With r2SCAN, we obtain for In2 N1 P1 (space group P3m1) (at 1 GPa) a dilatation ΔV/V of -1.095 %.

Calculations on lithium peroxide (space group P42/mnm) (at 10 GPa) with HSE06 yield a dilatation ΔV/V of -15.53 %.

With r2SCAN, we obtain for In7 N3 Sb4 (space group R3) (at 2 GPa) a dilatation ΔV/V of -2.722 %.

With r2SCAN, we obtain for CuAu-ordered GaAlN2 (at 7.5 GPa) a dilatation ΔV/V of -3.383 %.

With r2SCAN, we obtain for Hf2 O8 Si1 Ti1 (space group I-4m2) (at 3 GPa) a dilatation ΔV/V of -1.302 %.

With r2SCAN, we obtain for Ti4Fe (space group I4/m) (at 12 GPa) a dilatation ΔV/V of -7.425 %.

With r²SCAN+rVV10, we obtain for Cr1 Cu2 S4 (space group I-42m) (at 8 GPa) a dilatation ΔV/V of -14.26 %.

With HSE06, we obtain for tellurium (space group R-3) (at 1.5 GPa) a dilatation ΔV/V of -12.84 %.

With r2SCAN, we obtain for As1 B2 P1 (space group P-4m2) (at 8 GPa) a dilatation ΔV/V of -4.600 %.

With HSE06+D3, we obtain for C5 N4 (space group R3c) (at 2 GPa) a dilatation ΔV/V of -14.10 %.

Calculations on Al3 B1 Sb4 (space group R3m) (at 1 GPa) with r2SCAN yield a dilatation ΔV/V of -1.596 %.

With HSE06, we obtain for B4 Ga3 P7 (space group I-4m2) (at 6 GPa) a dilatation ΔV/V of -4.248 %.